Computed values

| Formula | Space group | Method | Remark | Formation energy referenced to the I4/mmm phases of V₄N₃ and Ta₄N₃ [meV atom⁻¹] |
|---|---|---|---|---|
| Ta₃VN₃ | #42 | BEEF-vdW | doubtful: it includes the strain energy of another functional's geometry | 2.147 |